formula & space group & system & method & remark & change of the net moment by a vacancy [μB] \\
\hline
Lu2MnTiO6 & P21/c & neutral vacancy on the oxygen sublattice & r²SCAN+U & - & 0.00 \\
BiCu3S3 & P212121 & neutral Bi vacancy & r²SCAN+rVV10 & - & 0.00 \\
MgSc2S4 & Fd-3m & neutral S vacancy & r2SCAN meta-GGA & - & 0.00 \\
wolframite indium orthoniobate & - & neutral vacancy on the oxygen sublattice & r2SCAN meta-GGA & - & 0.00 \\
CuPdS2 & Pmna & neutral vacancy on the sulfur sublattice & r2SCAN meta-GGA & - & 0.00 \\
Cd2SiTe4 & I-4 & neutral Te vacancy & r2SCAN meta-GGA & - & 0.00 \\
Bi8Rh8O27 & R3m & neutral vacancy on the oxygen sublattice & r2SCAN meta-GGA & - & 0.00 \\
Tm3HfN4 & Cmmm & neutral vacancy on the nitrogen sublattice & r2SCAN meta-GGA & 4f moments left out & 0.00 \\
ScTi2N3 & C2/m & neutral vacancy on the nitrogen sublattice & r2SCAN meta-GGA & - & 0.00 \\
Mg2InN & P63/mmc & neutral vacancy on the nitrogen sublattice & r2SCAN meta-GGA & - & 0.00 \\
ordered AgIn0.5Al0.5O2 & P2/m & neutral vacancy on the oxygen sublattice & r2SCAN meta-GGA & - & 0.00 \\
Ti2TaGe2 & P4/mbm & neutral Ti vacancy & r2SCAN meta-GGA & - & 0.00 \\
Hf4TaN4 & I4/m & neutral vacancy on the nitrogen sublattice & r2SCAN meta-GGA & - & 0.00 \\
RbInO & C2/m & neutral vacancy on the indium sublattice & r²SCAN+rVV10 & - & 1 \\
Ga2SiSe & I-42d & neutral vacancy on the selenium sublattice & r²SCAN+rVV10 & - & 0.00 \\
Mg5Pt3 & C2/m & neutral vacancy on the platinum sublattice & r2SCAN meta-GGA & - & 0.00 \\
VSbO5 & C2/c & neutral V vacancy & r²SCAN+U & - & 1 \\
BaGeSi3O9 & Ama2 & neutral vacancy on the oxygen sublattice & r2SCAN meta-GGA & - & 0.00 \\
Ra3Ir2O9 & R-3c & neutral O vacancy & r2SCAN meta-GGA & - & 2 \\
NdGaSb2 & I-42d & neutral vacancy on the gallium sublattice & r2SCAN meta-GGA & 4f moments left out & 0.00 \\
CuAu4 & R-3m & neutral Cu vacancy & r2SCAN meta-GGA & - & 0.00 \\
Ti6MoRh5 & Cmmm & neutral vacancy on the rhodium sublattice & r2SCAN meta-GGA & - & 0.00 \\
Ba3Ru2O7 & I4/mmm & neutral O vacancy & r2SCAN meta-GGA & - & 1.28 \\
spinel cadmium thioindate & - & neutral vacancy on the cadmium sublattice & r2SCAN meta-GGA & - & 0.00 \\